When a CH adlayer on the Al-terminated γ-TiAl(110) surface (cell cross-section 1.37 nm^2) is calculated with RPBE//rev-vdW-DF2 (remark: not checked against measurements; the surface itself rearranges), the average formation energy per adsorbate at a coverage of 8.8 nm⁻², relative to gas-phase CH₄ and H₂ is 1.56 eV.
We ran RPBE//rev-vdW-DF2 on an adlayer of NH2 on Mo/Si-terminated tetragonal MoSi2(110) (1.25 nm² cell) (remark: not checked against measurements; the surface itself rearranges; at best metastable in rev-vdW-DF2; lies above a mixture of thinner and denser layers in rev-vdW-DF2) and found that its average formation energy per adsorbate at a coverage of 13.6 nm⁻², relative to gas-phase NH₃ and H₂ is 0.49 eV.